According to r2SCAN+rVV10, the etch step (*O)SiF3 + H2O(g) → *OH + SiF3(OH)(g) (H2O breaking the last Si-O back bond; once the site has reacted with 2 HF) on amorphous SiO2 with 1.4 free OH per nm² (at the Si that starts bonded to F at 1.56, F at 1.57, F at 1.58 and O at 1.59 Å, whose 1.59 Å bond breaks, 1.45 nm² cell) (remark: not checked against measurements; one patch of a glass that a learned potential made; one site of one small amorphous model; the surface is metastable, as it has a lower form) has a binding energy of the reactant to the surface (negative if bound) of -0.63 eV, a ΔE (separated reactants → separated products) of 0.30 eV, a ΔE on going from isolated reactants to isolated products at the preferred site among those tested of 0.24 eV, an E(adsorbed products) − E(separated reactants) of -0.55 eV and a desorption energy E_des of the volatile product of 0.85 eV.